We ran transition-state theory on RPBE with r2SCAN+rVV10's prefactor on an individual Co adatom on Cu(100) at +1.5% (tensile) in-plane biaxial strain (remark: not checked against measurements; the prefactor is assumed, and may be tenfold off) and found that its rate per path of exchange with a surface atom (25 °C) is 1500 s⁻¹, its rate per path of exchange with a surface atom (100 °C) is 120000 s⁻¹, its rate per path of exchange with a surface atom (250 °C) is 1.7e+07 s⁻¹ and its rate per path of exchange with a surface atom (400 °C) is 2.6e+08 s⁻¹. When a shorted capacitor of polar (Pca21) Hf0.5Zr0.5O2 (001) between W(110) electrodes (8 cation planes thick, ordered alloy, bcc W strained to fit the film, abrupt single-domain model, polarization counted from cubic fluorite, with La in place of all the outermost cations and 1/2 O removed for each outermost cation at its top interface, at the bottom electrode) is calculated with PBEsol with a finer k-mesh on r2SCAN+rVV10 geometries (remark: the same calculation in r2SCAN+rVV10 missed its lab check; includes any change in the interface's bonding), the change in the electron barrier on polarization switching (pointing away from the electrode minus toward it) is -0.36 eV.